Task: estimate the PBEsol result for SnCaTe2 in P4/mmm (remark: doubtful: the cell and its end members may not have kept one structure).
Answer: excess enthalpy over a mechanical mixture of Fm-3m SnTe and Fm-3m CaTe 22.73 meV atom⁻¹